Simulation summary

r2SCAN predicts that an O atom (bonded to 2 Ga and 2 Zn; 2.97 Å from the defect) at an O vacancy (charge +2; the missing O was bonded to 2 In and 2 Zn; nearest metals Zn at 2.1 Å, In at 2.3 Å, In at 2.4 Å, Zn at 2.6 Å and Ga at 3.2 Å) in amorphous InGaZnO4 (remark: such values missed their lab check; a learned potential made the glass) has an electric quadrupole coupling constant C_Q of the O-17 nucleus of 2.63 MHz and a η (EFG) of 0.60.